Computed values

clean W(110), reaction [C4H3N]H* + MoCl5 → [C4H3N]MoCl4* + HCl at a full inhibitor layer of pyrrole (bound by pyrrole → C4H4N* + ½ H2; 4.7 per nm²), lateral cell area 1.48 nm², under 10 Pa of gas / transition-state theory on r2SCAN+rVV10 (remark: not checked against measurements; each molecule is taken to wait as the bound ion; from a constrained structure, not a true saddle; the adsorbed precursor is ionized, so this holds only at about one per cell; with estimated vibrations) / Arrhenius activation energy of the reaction from the adsorbed state (400 °C): 1.27 eV / log10 of the prefactor of the reaction from the adsorbed state in s⁻¹ (400 °C): 11.4 / log10 of the rate constant of the reaction from the adsorbed state in s⁻¹ (400 °C): 1.8
gas-phase reaction GaMe2(vinyl) → GaMe2 + vinyl / ωB97M-V//PBE0-D3(BJ) (remark: not checked against measurements) / bond dissociation enthalpy at 298 K: 353.7 kJ/mol / Gibbs energy of reaction at 298 K and 1 bar: 304 kJ/mol / Gibbs energy of reaction at 500 K and 1 bar: 269 kJ/mol / Gibbs energy of reaction at 700 K and 1 bar: 234 kJ/mol
hydrogenated amorphous silicon carbonitride (SiCN:H) with 39% H (modelled as Si36N22C28H54), reaction Si-CH3 + H2S → Si-SH + CH4 of one molecule with one Si-CH3 bond, at one 1.87 Å bond picked for a low transition state, with the attacked Si bonded to 1 N and 3 C, and the leaving C to 3 H and 1 Si at angles of 111°, 111° and 112° to the bond / transition-state theory on r2SCAN+rVV10 (remark: not checked against measurements; the glass is a bond-switching model; the highest of 2 saddles; a higher saddle may lie on the way; no tunnelling or back reaction) / log10 of the prefactor in s⁻¹ (including the zero-point term, 900 °C): 12.7
ruthenium aluminide (RuAl) (Pm3̄m, no. 221), vacancy-mediated migration of Li, on the Ru sublattice, in a pair with one Ru vacancy / PBEsol on r2SCAN geometries (remark: not checked against measurements; an upper bound; activation energies built on it missed their lab check) / migration barrier (in all three dimensions): 2.41 eV / top of the highest hop in which the guest moves (above the lowest guest-vacancy pair): 1.18 eV
α-gallium(III) nitride, point defect Wᵢ, net magnetization 0 μB (q = +4), 1 μB (q = +3), metastable geometry for q = +3 / DD-r2SCAN (remark: such values missed their lab check) / emission width at 0 K (hole capture at charge +3): 0.40 eV
Ru2Al3 (I4/mmm), stoichiometric crystal / r2SCAN + transition-state theory with r2SCAN vibrations (remark: this method missed its lab check on diffusion in compounds; a lower path may exist; uses lower magnetic states in which it wasn't relaxed) / Arrhenius activation energy at 300 °C of the net-transport (not tracer) diffusivity of whole formula units (along c): 6.11 eV / log10 of the net-transport (not tracer) diffusivity of whole formula units in cm²/s at 100 °C (along c): -81.6 / log10 of the net-transport (not tracer) diffusivity of whole formula units in cm²/s at 300 °C (along c): -53.1 / log10 of the net-transport (not tracer) diffusivity of whole formula units in cm²/s at 400 °C (along c): -45.0 / prefactor of the net-transport (not tracer) diffusivity of whole formula units (along c): 4 cm²/s / activation volume of the net-transport (not tracer) diffusivity of whole formula units (along c): 1.64 atomic volumes
gas-phase dissociation SnMeI3 → SnI3 + CH3 / CCSD(T)//ωB97X-D3(BJ) (remark: not checked against measurements) / bond dissociation energy at 0 K: 2.65 eV
the reaction Ru(hfac)* + O* → Ru* + CF3C(O)2CHC(CF3)O* on Ru(0001), hfac: hexafluoroacetylacetonate / harmonic transition-state theory on rev-vdW-DF2 (remark: this method missed its lab check on barriers; the saddle is only one stage's, and another may be higher; a lower path, on which other bonds change too, may exist; the barrier may be far too high, as the path may not begin at the reactant's lowest pose; DFT didn't follow the whole path) / log10 of the forward rate constant in s⁻¹ (200 °C, per site at unit coverages): -12.0 / log10 of the forward rate constant in s⁻¹ (300 °C, per site at unit coverages): -7.5 / log10 of the forward rate constant in s⁻¹ (400 °C, per site at unit coverages): -4.4 / log10 of the backward rate constant in s⁻¹ (300 °C, per site at unit coverages): 1.8
neutral P atom interacting with a neutral Cl atom in vacuum, spin-polarized (unrestricted), lowest state found / scalar-relativistic r2SCAN / net number of unpaired spins (1.5 Å apart): 2 / net number of unpaired spins (1.6 Å apart): 2 / net number of unpaired spins (1.8 Å apart): 2
amorphous In-Ga-Zn-O (In:Ga:Zn = 5:1:6), Zn atom (bonded to 4 O; 3.62 Å from the defect) at an O vacancy holding two H (charge +2; as one H on metal and a hydroxyl; the missing O was bonded to 1 In, 1 Ga and 1 Zn; nearest metals Zn at 1.7 Å, Ga at 2.0 Å, In at 2.8 Å, Zn at 3.3 Å and Zn at 3.3 Å) / LAK on r2SCAN geometries (remark: such values missed their lab check; a learned potential made the glass; the sign means little, as η is near 1) / quadrupole coupling C_Q of ⁶⁷Zn: 15.2 MHz
aqueous cleavage of the Si-O bond of Si(OSi(OH)3)F2-OSi(OH)3 (a cluster model of SiO2) by HF with H3O⁺, 3 additional explicit water molecules, 1 M preassociated etchant, associative pathway / r2SCAN-D4/SMD//B3LYP-D4 (remark: this method missed its lab check) / Gibbs energy barrier at 25 °C (largest rise from the reactants or any minimum reached first): 42.8 kJ/mol / log10 of the Eyring rate per bond in s⁻¹ (25 °C, 1 mol/L of preassociated etchant): 5.3
amorphous In-Ga-Zn oxide (In:Ga:Zn = 5:1:3), Ga atom (with a share of the trapped electrons; neighbours O at 1.87, 1.87 and 1.98 Å; nearest metal In at 2.71 Å; 2.09 Å from the defect) at an O vacancy holding one H (charge -1; as H on metal; the missing O was bonded to 1 Ga and 2 Zn; nearest metals Zn at 2.0 Å, Zn at 2.0 Å, Ga at 2.1 Å, In at 2.6 Å and Ga at 3.3 Å) / r2SCAN (remark: not checked against measurements; a learned potential made the glass; metals trap two of the electrons, and in HSE06 such forms are almost never as stable as charge +1; without the cell's charged background, about 0.2 eV higher per unit of positive charge; with the core hole its sign may differ) / initial-state Ga 1s binding-energy shift (relative to its element's mean in the defect-free film): 0.45 eV / initial-state Ga 1s binding-energy shift (relative to the same atom without the defect): 0.14 eV
CHCHNH adsorbed on the Al/Ni-terminated NiAl(110) surface / optB88-vdW//rev-vdW-DF2 (remark: the same calculation in rev-vdW-DF2 missed its lab check) / formation energy (against CH4(g), NH3(g) and H2(g)): 2.21 eV
cubic dititanium carbide / optB88-vdW//rev-vdW-DF2 (remark: not checked against measurements) / harmonic free energy of formation at 200 °C: -0.686 eV/atom / harmonic free energy of formation at 300 °C: -0.681 eV/atom / harmonic free energy of formation at 400 °C: -0.676 eV/atom
reaction HCl* → Cl* + H* on Si-terminated tetragonal MoSi2(112) precovered with 3.2 Cl per nm², surface cell area 1.24 nm² / optB88-vdW//rev-vdW-DF2 (remark: the same calculation in rev-vdW-DF2 missed its lab check on clean surfaces' barriers; any barrier to entering the layer is left out) / energy of the transition state relative to the gas-phase reactant: 0.03 eV
gaseous PtCl2, name: platinum dichloride / binary-encounter-Bethe (BEB) theory on Hartree-Fock orbitals with an ωB97M-V threshold (remark: not checked against measurements; Hartree-Fock's electronic state may differ from DFT's) / electron-impact ionization rate coefficient (Maxwellian electrons, kT = 2 eV): 1.4e-16 m³/s / electron-impact ionization rate coefficient (Maxwellian electrons, kT = 3 eV): 1.5e-15 m³/s / electron-impact ionization rate coefficient (Maxwellian electrons, kT = 5 eV): 1.2e-14 m³/s / electron-impact ionization rate coefficient (Maxwellian electrons, kT = 10 eV): 6.9e-14 m³/s
gas-phase dissociative ionization e⁻ + BCl3(OMe2) → BCl2(OMe2) + Cl⁺ + 2 e⁻ / ωB97M-V//ωB97X-D3(BJ) (remark: not checked against measurements) / thermochemical threshold energy at 0 K: 18.04 eV
inward diffusion of C at the Ni/Si-terminated NiSi(111) surface, axes b < a < c, 1.3 C atoms/nm², from its most stable site on the surface to that up to 2.15 Å deep / BEEF-vdW on rescaled rev-vdW-DF2 geometries (remark: not checked against measurements; the saddle leads to a state with a displaced host atom) / overall barrier (without zero-point energy): 1.77 eV
SnBr₃⁻ + I dissociation channel of electron attachment to an isolated SnBr₃I molecule / PBE0-D3(BJ)//ωB97X-D3(BJ) (remark: not checked against measurements) / thermochemical threshold energy at 0 K: -1.58 eV
polar orthorhombic (Pca21) Hf0.5Zr0.5O2 with Y on 3.12% of the cation sites, Ga on 3.12% of the cation sites and compensating vacancies on 1.56% of the O sites, stress-free, one quasi-random Hf15Zr15YGaO63 cell / r2SCAN+rVV10 / mean Bader charge of Y: 2.25 e / mean Bader charge of Hf: 2.73 e / mean Bader charge of Zr: 2.68 e / mean Bader charge of Ga: 1.99 e / mean Bader charge of O: -1.36 e
4H-SiC (P63mc), Be on C's site, on the quasi-cubic site of C, net spin 2 μB at charge 0 and 1 μB at charge -1 / r2SCAN (remark: the same atoms are lower as another defect; the spin is unsure; such energies were too low in their lab check) / vertical emission energy if radiative (electron capture at charge 0): 0.89 eV / vertical photoionization energy (electron release from charge -1): 1.70 eV / vertical emission energy if radiative (hole capture at charge -1): 0.90 eV / vertical photoionization energy (hole release from charge 0): 1.72 eV
amorphous indium gallium zinc oxide (In:Ga:Zn = 1:1:2 in atomic ratio) with interstitial hydrogen, H attached to both Ga (1.56 Å) and Zn (1.93 Å), 2.23 Å from the closest O, charge state q = -1 / r2SCAN (remark: a learned potential made the glass; this method's wavenumbers just missed their lab check) / highest harmonic wavenumber of H: 1903 cm-1 / Bader charge of H: -0.42 e
indium gallium oxide (amorphous, 3 In per 1 Ga), O atom (neighbours Ga at 1.85 Å (which has 4 O), In at 2.19 Å (5 O), In at 2.21 Å (6 O), In at 2.34 Å (5 O)), melt-quench model no. 3, without defects, 1 eV smearing, energy calibration from the experimental ZnO peak position / r2SCAN with half a core hole (remark: such values missed their lab check; a learned potential made the glass) / onset of the O K-edge absorption (where the cross-section reaches 0.25 Mb): 532.04 eV / centroid of the O K-edge absorption (over 528 to 548 eV): 538.65 eV / peak energy of the O K-edge absorption (1st of 4 peaks): 534.2 eV / peak energy of the O K-edge absorption (2nd of 4 peaks): 536.5 eV / peak energy of the O K-edge absorption (3rd of 4 peaks): 538.3 eV / peak energy of the O K-edge absorption (4th of 4 peaks): 540.5 eV
gas-phase dissociative electron attachment e⁻ + InMeF → InF⁻ + CH3 / r2SCAN-D4//ωB97X-D3(BJ) (remark: not checked against measurements) / thermochemical threshold energy at 0 K: 0.16 eV
pristine TiN(100), bis(cyclopentadienyl)dimethylhafnium adsorbed, 1.16 nm² supercell / transition-state theory on rev-vdW-DF2//r2SCAN+rVV10 (remark: not checked against measurements) / Arrhenius activation energy of molecular desorption (250 °C): 0.70 eV / log10 of the rate constant of molecular desorption in s⁻¹ (150 °C): 9.8 / log10 of the rate constant of molecular desorption in s⁻¹ (250 °C): 11.4 / log10 of the rate constant of molecular desorption in s⁻¹ (350 °C): 12.4
freestanding (100)-oriented monoclinic Hf₀.₅Zr₀.₅O₂ (P21/c) thin film with a thickness of 7 cation layers, alternating Hf/Zr atomic layers, clean surfaces / one-shot HSE06 on r2SCAN+rVV10 orbitals and geometries (remark: not checked against measurements; the k-mesh can miss a band edge) / electron affinity (from the bulk band edge, face with the higher vacuum level): 3.11 eV / electron affinity (from the bulk band edge, face with the lower vacuum level): 2.88 eV
a-HfO₂ slab with 6.7 surface OH per nm², reaction [C5H7O2]* + Hf(NMe2)4 → NMe2* + [C5H7O2]Hf(NMe2)3* (Hf(NMe2)4 = tetrakis(dimethylamido)hafnium) at a full inhibitor layer of acetylacetone (enol) (bound by Hacac + OH* → C5H7O2* + H2O; 3.3 per nm²), less one molecule per cell,, 1.19 nm² supercell / r2SCAN+rVV10 (remark: not checked against measurements; one patch of a glass that a learned potential made; other bonds change too) / reaction energy (from the separated reactants to the adsorbed products): -0.16 eV
hafnium disilicide (HfSi₂) (Cmcm, no. 63), off-center Hf_Si, Wyckoff 4c site of Si, shortest interatomic distance 2.39 Å (to Si) / PBEsol + defect scattering theory (remark: not checked against measurements) / residual resistivity in the dilute limit (averaged over directions): 30.0 μΩ cm per at.%
Hf–N hydrolysis step in wet etching of surface-oxidized hafnium nitride by aqueous acid (H₃O⁺ on the Hf(OH)₃-NHHf(OH)₃ cluster), 3 more waters included explicitly, 1 mol dm⁻³ etchant, proceeds by hydrolysis / PBE0-D3(BJ)/SMD//B3LYP-D4 (remark: this method missed its lab check; rough, as its top isn't a saddle; the metal has fewer neighbors than in many solids, so may react far more easily than its film; the metal may hold too few waters; ωB97M-V's barriers on metals are below measured ones; forms with a further bridge, which can be much lower, were left out) / Gibbs energy barrier at 25 °C (largest rise from the reactants or any minimum reached first): 53.4 kJ/mol / log10 of the Eyring rate per bond in s⁻¹ (25 °C, 1 mol/L of etchant): 3.4
Pt-for-Pd substitution in suspended single-layer penta-PdS₂ / r2SCAN+rVV10 (remark: not checked against measurements) / formation energy when neutral (from fcc Pt and fcc Pd): -0.12 eV
Y-doped tetragonal (P42/nmc) Hf₀.₅Zr₀.₅O₂ with Y on 6.25% of cation sites and compensating vacancies on 1.56% of O sites, epitaxially strained to the (001) plane of the polar phase at -1% biaxial strain, in its own lowest-energy orientation, single Hf₁₅Zr₁₅Y₂O₆₃ SQS / r2SCAN+rVV10 (remark: not checked against measurements) / shortest edge of the pseudocubic cell: 5.004 Å / middle edge of the pseudocubic cell: 5.103 Å / longest edge of the pseudocubic cell: 5.210 Å
amorphous InGaZnO4, In atom (bonded to 6 O; 3.86 Å from the defect) at an O vacancy holding two H (charge 0; as two H on metals; the missing O was bonded to 2 Ga and 1 Zn; nearest metals Ga at 1.9 Å, Zn at 2.1 Å, Ga at 2.5 Å, Ga at 3.1 Å and Zn at 3.4 Å) / HSE06 on r2SCAN geometries (remark: such values missed their lab check, which had only other elements; a learned potential made the glass; the sign means little, as η is near 1) / quadrupole coupling C_Q of ¹¹⁵In: 215 MHz